Calculations on the [0001] step on the (10-10) surface of Co (P6_3/mmc) (vicinal surface: (3-1-20), unreconstructed, step height: one layer, terrace width: 6.1 Å, terrace termination: short d12, edge termination: lowest PBEsol energy, min. CN: 7 (Co)) with LDA on rescaled PBEsol geometries (remark: such dipoles came out smaller than the few measured ones) yield a step-edge dipole p_step per unit cell along the step (positive if the work function drops) of 0.182 D.

With LDA on rescaled PBEsol geometries, we obtain for the [-111] step on the (211) surface of W (Im-3m) (no reconstruction, monolayer-high, from the (312) vicinal surface with 6.7 Å wide terraces) (remark: such dipoles came out smaller than the few measured ones) a step-edge dipole p_step per unit cell along the step (positive if the work function drops) of -0.047 D.

Calculations on an open step edge running parallel to [11-2] on Ti-terminated (111) terraces of TiN (Fm-3m) (unreconstructed single-layer step, (7 11 9) vicinal, 13.4 Å terraces, second-lowest-energy PBEsol edge termination at midway chemical potentials, least-coordinated atom Ti with 2 neighbours, stoichiometric) with r2SCAN+rVV10 on rescaled PBEsol geometries (remark: run without spin, though a magnetic state lies lower; such dipoles came out smaller than the few measured ones) yield a step-edge dipole p_step per unit cell along the step (positive if the work function drops) of 1.150 D.